{"compound": "wurtzite GaN", "space_group": "P63mc", "system": "Mn on Ga's site next to Sc on Ga's site, charge -1, spin 5/2, about Cs symmetry, nucleus: Ga with 4 N at 1.90 to 1.96 Å, 3.18 Å from the atom with the most spin, mean of 2 alike", "method": "hybrid DFT (HSE06)", "remark": "the isotropic part lacks core polarization", "gallium-69 hyperfine parameter along the principal axis of weakest coupling [MHz]": 7.19, "⁶⁹Ga principal hyperfine coupling constant (second largest in magnitude) [MHz]": 8.05, "largest-magnitude principal value of the ⁶⁹Ga hyperfine tensor [MHz]": 9.28}